1. monoclinic Ni<sub>3</sub>Cr<sub>3</sub>V in P2<sub>1</sub>/m: r2SCAN formation energy -0.07 eV per atom
2. rhombohedral Cr<sub>3</sub>TeSe<sub>2</sub> in R-3m: r2SCAN+rVV10 formation energy -0.56 eV per atom
3. trigonal MoTa<sub>2</sub>N<sub>5</sub> in P321: r2SCAN formation energy -0.77 eV per atom
4. monoclinic MnNi<sub>2</sub>CuNa<sub>4</sub>F<sub>12</sub> in Cc: r2SCAN formation energy -2.59 eV per atom
5. tetragonal RuIn<sub>2</sub>O<sub>6</sub> in I-42m: r2SCAN formation energy -1.22 eV per atom
6. NbSi4N7 in F-43m: r2SCAN formation energy -1.03 eV per atom
7. orthorhombic TiGeO<sub>2</sub> in Pmm2: r2SCAN+U formation energy -2.27 eV per atom
8. orthorhombic ZrRhAlO<sub>5</sub> in Pca2<sub>1</sub>: r2SCAN formation energy -2.63 eV per atom
9. triclinic Co<sub>2</sub>B<sub>2</sub>O<sub>3</sub>Se<sub>3</sub> in P-1: r2SCAN+rVV10 formation energy -1.40 eV per atom
10. orthorhombic MoSrC in Cmm2: r2SCAN formation energy 0.00 eV per atom
11. orthorhombic MgY<sub>2</sub>Te<sub>4</sub> in Imma, no spin: r2SCAN+rVV10 formation energy -1.45 eV per atom
12. rhombohedral Re<sub>3</sub>B in R-3c: r2SCAN formation energy 0.01 eV per atom
13. AuO in Pbam: r2SCAN+U formation energy -0.14 eV per atom
14. tetragonal Ti<sub>2</sub>MnN<sub>2</sub> in P4/nmm: r2SCAN formation energy -1.51 eV per atom
15. cubic cobalt dioxide in Pa-3: r2SCAN+U formation energy -0.82 eV per atom
16. η-Fe<sub>5</sub>Si<sub>3</sub>: r2SCAN formation energy -0.24 eV per atom [observed: formation enthalpy -245 kJ/mol (298 K)]